Task: estimate the optB88-vdW//rev-vdW-DF2 result for the elementary step *CH3C(CH2)N → *CH2C(CH2)N + *H on the Ni/Si-terminated (010) facet of NiSi in the cell setting with b < a < c (remark: not checked against measurements).
Answer: reaction energy (each species adsorbed separately) -0.09 eV

Q: What does rev-vdW-DF2 give for Si2H6* decomposition to SiH3SiH2* and H* on the (0001) face of ruthenium carrying 2.5 acetylacetonate groups per square nanometer (1.59 nm² cell, acac: acetylacetonate) (remark: not checked against measurements; an adsorbate has partly split; an adsorbed state may be short-lived; it may split as it lands)?
A: The reaction energy (each species adsorbed separately) is 0.02 eV.